Within RPA+rSE@PBEsol//r2SCAN+rVV10, SiCl4 adsorbed on bare Si0.5Ge0.5(100), with buckled dimers (p(2×2)) (coverage 0.82 per nm², intact) (remark: not checked against measurements; one random arrangement of the alloy; at best metastable, as a reacted form is lower in r2SCAN+rVV10) is found to have an adsorption energy E_ads (negative = exothermic) of -0.44 eV.
Within CCSD(T)//PBE0-D3(BJ), the gas-phase reaction Fe(CO)4(PMe3) → Fe(CO)4 + PMe3 (remark: a ground state's spin is unsure; the program warned about an electronic state; a large T1 diagnostic) is found to have a bond dissociation enthalpy (BDE) at 298 K of 242.4 kJ mol⁻¹.
The reaction B-N + NH3 → B-NH2 + H-N of one molecule with one B-N bond in amorphous SiBCN containing 8 atomic percent hydrogen (modeled as Si₂₈B₂₄N₅₄C₈H₁₀) (reaction at one typical bond 1.44 Å long, with 2 N and 1 C around the attacked boron and 2 B and 1 Si around the outgoing nitrogen, whose remaining bonds lie 98° and 129° from the reacting bond) was studied in r2SCAN+rVV10 (remark: the glass is a bond-switching model; this glass's gap and easiest reactions may be those of defects), where its ZPE(pre-reaction complex) − ZPE(free molecule) − ZPE(empty glass) equals 0.17 eV.
Within a collision-limit estimate on ωB97M-V//PBE0-D3(BJ), the gas-phase reaction W(CO)5(NH3) → W(CO)5 + NH3 (remark: not checked against measurements) is found to have a log10 of an upper bound on the high-pressure rate constant in s⁻¹ at 200 °C of 2.7, a log10 of an upper bound on the high-pressure rate constant in s⁻¹ at 300 °C of 5.3 and a log10 of an upper bound on the high-pressure rate constant in s⁻¹ at 400 °C of 7.1.
A C atom (in C7H7O; bonded to H and 2 C; one of 5 alike) of reacted benzaldehyde (turned into C7H7O (with H from the slab, on Si)) on H-terminated Si(100)-(2×1) (one H per dimer atom) (0.85 nm⁻² coverage) was studied in r2SCAN+rVV10 (remark: other products may be lower), where its length of the C–H bond equals 1.08 Å, its d(C–C) equals 1.39 Å and its height above the topmost non-hydrogen atom of the adsorbate-free surface equals 2.8 Å.
the reaction Ni(tmeda)Cl2* + SiH3* → Ni(tmeda)Cl* + SiH3Cl* on Ni-terminated δ-Ni2Si(100) (axes b < a < c) (tmeda: tetramethylethylenediamine) was studied in harmonic transition-state theory on r2SCAN+rVV10//rev-vdW-DF2 (remark: the same calculation in rev-vdW-DF2 missed its lab check on barriers), where its log10 of the forward rate constant in site⁻¹ s⁻¹ at 200 °C and unit coverages equals 1.7, its log10 of the forward rate constant in site⁻¹ s⁻¹ at 300 °C and unit coverages equals 3.8, its log10 of the forward rate constant in site⁻¹ s⁻¹ at 400 °C and unit coverages equals 5.3 and its log10 of the reverse rate coefficient in s⁻¹ per surface site at 300 °C, for unit coverages of the reacting species equals -3.5.
ZnCl₂(ads) on Rh(111) was studied in rev-vdW-DF2 (remark: some starts fell apart, so it may be short-lived), where its zero-point energy change on adsorption (ΔZPE) equals 0.01 eV, its q_Bader(ads) equals -0.13 e, its ΔΦ_ads at an area of 1.01 nm² per adsorbate equals -0.04 eV and its largest harmonic frequency of the adsorbed species equals 303 cm-1.
Interstitial Ti in cubic O₃Y₂ (space group Ia3̄, cubic) was studied in r2SCAN with HSE06 band edges (remark: a lower state may be missing; less sure for a partly filled d or f shell; the host's gap may be too narrow), where its (+1/+2) thermodynamic transition level above the valence band edge equals 3.99 eV and its (+1/+2) thermodynamic transition level below the conduction band edge equals 1.66 eV.